Formula  Space group  System  Functional  Result
Zn4Cu2Y3  -  (001)-oriented film, about 8 Å thick, orientation given in the ordered crystal's axes, with scandium in place of the outermost yttrium  DFT (PBEsol)  electronic density of states near the Fermi level (within about 0.2 eV) 0.964 states/eV per atom
(100)-oriented Ga2Ni5Si surface  I4/mmm, #139  5.4 Å thin film  DFT (r2SCAN)  electronic density of states near the Fermi level (within about 0.2 eV) 0.777 states/eV per atom
(10-10)-oriented Ti3Zr3Ge2Si surface  P-62m, #189  6.1 Å thin film  r2SCAN+SOC  electronic density of states near the Fermi level (within about 0.2 eV) 1.226 states/eV per atom
CrP  I41md  -  OFR2  electronic density of states near the Fermi level (within about 0.2 eV) 0.924 states/eV per atom; ⟨vF⟩ 2.356 10⁵ m/s
Ni3Ti3GeSi2  P-62m, #189  -  HSEsol  electronic density of states near the Fermi level (within about 0.2 eV) 0.370 states/eV per atom
(010)-oriented Zr2Hf5N2 surface  C2/m, #12  8.8 Å thin film  hybrid DFT (HSE06)  electronic density of states near the Fermi level (within about 0.2 eV) 0.510 states/eV per atom
InLa3Mg2  P4/mmm, #123  -  optB86b-vdW  electronic density of states near the Fermi level (within about 0.2 eV) 1.227 states/eV per atom
(100)-oriented RhRuCaAs2 surface  I-4m2, #119  8.2 Å thin film  DFT-LDA  electronic density of states near the Fermi level (within about 0.2 eV) 0.575 states/eV per atom